Task: estimate the r²SCANh result for BaCd26S27 (Fm-3m).
Answer: D_calc 5.86 g/cm3 and signed distance to the hull of all other phases (positive above) 99 meV per atom

Task: estimate the r2SCAN meta-GGA result for B27 CuY.
Answer: D_calc 5.89 g/cm3, signed distance to the hull of all other phases (positive above) -39 meV per atom, atomisation energy per atom 4.25 eV/atom and electronic density of states at the Fermi level N(E_F) 0.62 per eV per atom

Task: estimate the r²SCAN+rVV10 result for GaBiSr₂S₅ (No. 62).
Answer: D_calc 4.59 g/cm3, signed distance to the hull of all other phases (positive above) 27 meV per atom and atomisation energy per atom 4.22 eV/atom

Q: What does r²SCAN+rVV10 give for thenardite (sodium sulphate) (No. 70)?
A: The D_calc is 2.77 g/cm3, the signed distance to the hull of all other phases (positive above) is -147 meV per atom and the atomisation energy per atom is 4.39 eV/atom.
As measured, Na2SO4 (Fddd) has a density of 2700 kg/m³, or 2.7 g/cm³ (323 to 373 K) and a cohesive energy of 2877.2 kJ/mol (enthalpy of atomisation at 298 K).

Q: What does GGA-PBEsol give for NbTiCaNaO₆ (No. 146)?
A: The D_calc is 4.31 g/cm3 and the signed distance to the hull of all other phases (positive above) is 16 meV per atom.

Q: What does r2SCAN meta-GGA give for Ta₂HfC₃ (No. 186)?
A: The D_calc is 13.87 g/cm3, the signed distance to the hull of all other phases (positive above) is 6 meV per atom, the atomisation energy per atom is 8.37 eV/atom and the electronic density of states at the Fermi level N(E_F) is 0.09 per eV per atom.

Task: estimate the r2SCAN meta-GGA result for Hf2Au2N (P-3m1).
Answer: D_calc 15.42 g/cm3, atomisation energy per atom 5.84 eV/atom and electronic density of states at the Fermi level N(E_F) 0.68 per eV per atom

Task: estimate the r2SCAN meta-GGA result for Nb₁₃Ba₄CsO₂₂ (No. 107).
Answer: D_calc 6.69 g/cm3, signed distance to the hull of all other phases (positive above) 30 meV per atom, atomisation energy per atom 6.56 eV/atom and electronic density of states at the Fermi level N(E_F) 0.20 per eV per atom

Q: What does r2SCAN meta-GGA give for Fe₆GeSb₃ (No. 176)?
A: The D_calc is 7.49 g/cm3, the signed distance to the hull of all other phases (positive above) is 140 meV per atom, the atomisation energy per atom is 3.85 eV/atom and the electronic density of states at the Fermi level N(E_F) is 0.57 per eV per atom.

Task: estimate the r2SCAN meta-GGA result for ReAuN₂ (No. 131).
Answer: D_calc 11.00 g/cm3, signed distance to the hull of all other phases (positive above) 402 meV per atom, atomisation energy per atom 4.77 eV/atom and electronic density of states at the Fermi level N(E_F) 0.38 per eV per atom

Task: estimate the r2SCAN meta-GGA result for ordered Hf₀.₂₅Zr₀.₇₅C (No. 221).
Answer: D_calc 8.03 g/cm3, signed distance to the hull of all other phases (positive above) 4 meV per atom, atomisation energy per atom 7.76 eV/atom and electronic density of states at the Fermi level N(E_F) 0.12 per eV per atom

Task: estimate the r²SCAN+rVV10 result for Al₅As₃Se₃ (No. 26).
Answer: D_calc 3.77 g/cm3, signed distance to the hull of all other phases (positive above) 11 meV per atom and atomisation energy per atom 4.05 eV/atom

Q: What does r2SCAN meta-GGA give for AlZnMgNaTe₄ (No. 82)?
A: The D_calc is 4.14 g/cm3, the signed distance to the hull of all other phases (positive above) is 46 meV per atom and the atomisation energy per atom is 2.90 eV/atom.

Task: estimate the r2SCAN meta-GGA result for RuNiP₆ (No. 12).
Answer: D_calc 4.63 g/cm3, signed distance to the hull of all other phases (positive above) 31 meV per atom, atomisation energy per atom 4.37 eV/atom and electronic density of states at the Fermi level N(E_F) 0.07 per eV per atom

Task: estimate the r²SCAN+rVV10 result for Zn₃PtYSr₂K (No. 156).
Answer: D_calc 4.42 g/cm3, signed distance to the hull of all other phases (positive above) 39 meV per atom, atomisation energy per atom 2.98 eV/atom and electronic density of states at the Fermi level N(E_F) 0.70 per eV per atom

Q: What does r2SCAN meta-GGA give for Cu₆KO₈ (No. 139)?
A: The D_calc is 4.08 g/cm3, the signed distance to the hull of all other phases (positive above) is 134 meV per atom, the atomisation energy per atom is 3.82 eV/atom and the electronic density of states at the Fermi level N(E_F) is 0.58 per eV per atom.

Q: What does HSEsol give for Zn₁₆CdCa₇Sb₁₆ (No. 12)?
A: The D_calc is 5.69 g/cm3 and the signed distance to the hull of all other phases (positive above) is 13 meV per atom.

Q: What does r2SCAN meta-GGA give for InAuPdHf (No. 216)?
A: The D_calc is 13.55 g/cm3, the signed distance to the hull of all other phases (positive above) is 68 meV per atom, the atomisation energy per atom is 4.66 eV/atom and the electronic density of states at the Fermi level N(E_F) is 0.39 per eV per atom.

Q: What does r2SCAN meta-GGA give for TaIrSn (P42/mmc)?
A: The D_calc is 13.68 g/cm3 and the atomisation energy per atom is 6.65 eV/atom.

Task: estimate the r2SCAN meta-GGA result for Zr₂YN₃ (No. 164).
Answer: D_calc 6.79 g/cm3, signed distance to the hull of all other phases (positive above) 9 meV per atom, atomisation energy per atom 6.94 eV/atom and electronic density of states at the Fermi level N(E_F) 0.26 per eV per atom

Q: What does r²SCAN+rVV10 give for Pd₂Se₃ (No. 11) (spin-restricted)?
A: The D_calc is 6.30 g/cm3 and the atomisation energy per atom is 3.69 eV/atom.

Task: estimate the r2SCAN meta-GGA result for Mg₂Be₃P₃O₁₃H (No. 37).
Answer: D_calc 2.43 g/cm3 and atomisation energy per atom 5.56 eV/atom

Q: What does r2SCAN meta-GGA give for ordered IrIn₀.₅Ga₀.₅ (No. 123)?
A: The D_calc is 15.44 g/cm3, the atomisation energy per atom is 5.18 eV/atom and the electronic density of states at the Fermi level N(E_F) is 0.28 per eV per atom.

Task: estimate the r2SCAN meta-GGA result for GaNiCoMn (No. 131).
Answer: D_calc 8.52 g/cm3, signed distance to the hull of all other phases (positive above) 14 meV per atom, atomisation energy per atom 4.22 eV/atom and electronic density of states at the Fermi level N(E_F) 0.28 per eV per atom